DFT results

When cubic ZnCoFe4O8 (F-43m) is calculated with r2SCAN+U, the free path beyond which half of the heat is carried at 300 K by the Boltzmann equation in r2SCAN+U is 185.3 nm and the share of the heat-carrying phonons' scattering that is by four-phonon collisions at 300 K by the Boltzmann equation in r2SCAN+U is 4.8 %.

When tetragonal Li8Ag (I4/mmm) is calculated with DFT-r2SCAN, the bulk modulus is 18 GPa.

When monoclinic YTa3O9 (P2_1/m) is calculated with DFT-r2SCAN, the lattice thermal conductivity along a at 300 K by the Boltzmann equation in r2SCAN is 4.57 W/(m K), the lattice thermal conductivity along b at 300 K by the Boltzmann equation in r2SCAN is 8.23 W/(m K), the lattice thermal conductivity along c at 300 K by the Boltzmann equation in r2SCAN is 4.62 W/(m K), the free path beyond which half of the heat is carried at 300 K by the Boltzmann equation in r2SCAN is 20.4 nm, the mean lattice thermal conductivity with one isotope of each element at 300 K by the Boltzmann equation in r2SCAN is 5.80 W/(m K) and the share of the heat-carrying phonons' scattering that is by four-phonon collisions at 300 K by the Boltzmann equation in r2SCAN is 5.7 %.

When Au (Fm-3m) is measured, the work function is 5.1 eV (photoelectric). We ran DFT-r2SCAN on the (331) surface of Au (Fm-3m) and found that its work function is 5.0 eV.

We ran DFT-r2SCAN on SiP4O12 (Pbcn) and found that its formation energy is -2.3 eV per atom.

When Sr4Rh3C5 (C2/m) is calculated with DFT-PBEsol, the volume is 19 Å³ per atom.

We ran DFT-r2SCAN on the (112) surface plane of tetragonal Pr2PdGa7 (P-4m2) and found that its surface energy is 0.9 J/m².

We ran DFT-r2SCAN on orthorhombic Mn5Ga (Cmmm) and found that its bulk modulus is 83 GPa.